Simulation summary

Crystal & System & Theory & Remark & Result \\
\hline
bare a-InGaZnO4 surface & surface Ga atom (bonded to 3 O, and to W of the adsorbate; 1.8 Å below the adsorbate-free surface's top heavy atom) beside intact adsorbed W(CO)6, 0.86 nm⁻² coverage & r²SCAN ΔSCF on r²SCAN+rVV10 geometries & its lab check passed, but had no case like this; one small patch, and a learned potential made the glass; a bond of the surface opens & core-level Ga 2p3/2 binding-energy shift (relative to the substrate's own line) -0.01 eV; initial-state part of the Ga 2p3/2 shift (relative to the substrate's own line) 0.43 eV; final-state (screening) part of the Ga 2p3/2 shift (relative to the substrate's own line) -0.44 eV \\
fluorinated β-Ga2O3(010), with 2.9 terminal F and 8.7 bridging F per nm² & surface Ga atom (bonded to 5 O and F; 2.9 Å below the surface's top heavy atom; one of 4 alike) & PBEsol ΔSCF on r²SCAN+rVV10 geometries & its lab check passed, but had no case like this; the surface is metastable, as it has a lower form & core-level Ga 2p3/2 binding-energy shift (relative to the substrate's own line) 0.06 eV \\